Computed values

Q: What does MACE-MPA-0 (machine-learned potential) give for Si₇C in No. 38?
A: The min. optical phonon freq. at Γ (imag. as negative) is 103.7 cm^-1.